DFT results

Al1 Be1 Ga1 N4 Si1 in Pc, interstitial hydrogen atom / r²SCAN / E_bind (single H interstitial) -3.22 eV / partial atomic volume of a single added H atom 2.3 Å³ / Δμ_tot of the cell upon incorporation of a single H atom 1 μ_B
Li1 N3 Si2 in Pbcn, interstitial hydrogen atom / r²SCAN / E_bind (single H interstitial) -2.88 eV / partial atomic volume of a single added H atom 2.7 Å³ / Δμ_tot of the cell upon incorporation of a single H atom 1 μ_B
Al1 Li1 N4 Si1 Sn1 in P2₁/c, interstitial hydrogen atom / r²SCAN (remark: may include the filling of a band) / E_bind (single H interstitial) -1.92 eV
Cu3 Zn14 Zr3 in Im3̄, interstitial hydrogen atom / r²SCAN / E_bind (single H interstitial) -0.11 eV / partial atomic volume of a single added H atom 1.9 Å³ / Δμ_tot of the cell upon incorporation of a single H atom 0.00 μ_B
Y2Pt in Pnma, interstitial H / r²SCAN / E_bind (single H interstitial) 0.57 eV / partial atomic volume of a single added H atom 1.0 Å³ / Δμ_tot of the cell upon incorporation of a single H atom 0.00 μ_B
LuAlO3 in Pnma, interstitial H / SCAN (remark: in a cell of 20 atoms) / E_bind (single H interstitial) -3.54 eV / partial atomic volume of a single added H atom 3.1 Å³
thortveitite-type dimanganese diphosphate, interstitial hydrogen atom / r²SCAN+U / E_bind (single H interstitial) -1.79 eV / partial atomic volume of a single added H atom 6.2 Å³ / Δμ_tot of the cell upon incorporation of a single H atom 1 μ_B
HfNb2C3 in Immm, interstitial H / r²SCAN / E_bind (single H interstitial) -1.51 eV / partial atomic volume of a single added H atom 3.6 Å³ / Δμ_tot of the cell upon incorporation of a single H atom 0.00 μ_B
N3 Sc1 V3 Zr2 in P4/mmm, interstitial hydrogen atom / r²SCAN / E_bind (single H interstitial) 0.34 eV / partial atomic volume of a single added H atom 0.4 Å³ / Δμ_tot of the cell upon incorporation of a single H atom -1.34 μ_B
rock-salt erbium monoantimonide in Fm3̄m, interstitial hydrogen atom / r²SCAN+rVV10 (remark: 4f moments left out) / E_bind (single H interstitial) -0.99 eV / partial atomic volume of a single added H atom -1.3 Å³ / Δμ_tot of the cell upon incorporation of a single H atom 0.00 μ_B
C8 N4 Re3 Ta4 W5 in Imm2, interstitial hydrogen atom / r²SCAN / E_bind (single H interstitial) -1.12 eV / partial atomic volume of a single added H atom 2.4 Å³ / Δμ_tot of the cell upon incorporation of a single H atom 0.00 μ_B
Ba6 Pd24 Rh1 Y6 Zn8 in Pm3̄m, interstitial hydrogen atom / r²SCAN / E_bind (single H interstitial) 1.18 eV / partial atomic volume of a single added H atom -5.3 Å³ / Δμ_tot of the cell upon incorporation of a single H atom 0.00 μ_B